First-principles data

| Compound | Case | Theory | Remark | Decadic logarithm of the uptake rate ratio r(W(110))/r(Si3N4) at 150 °C | Decadic logarithm of the uptake rate ratio r(W(110))/r(Si3N4) at 250 °C | Decadic logarithm of the uptake rate ratio r(W(110))/r(Si3N4) at 350 °C |
|---|---|---|---|---|---|---|
| bare W(110) vs. amorphous Si3N4, NH2 and NH densities 4.3 and 4.3 nm⁻² | initial uptake of SiH3(NSi2H6) after the inhibitor aniline (100 Pa; a full layer wherever it stays), partial pressure of the precursor: 10 Pa | transition-state theory on optB88-vdW//r²SCAN+rVV10 (no better than guessing on published processes) | r2SCAN+rVV10 missed its lab check on sticking probabilities; first steps on ideal surfaces, not a film's selectivity; one patch of a glass that a learned potential made; the slab has a lower form; this approach missed its lab check on selectivity; uptake on Si3N4 may be too low; uptake on W(110) is rough | 8.4 | 7.8 | 7.4 |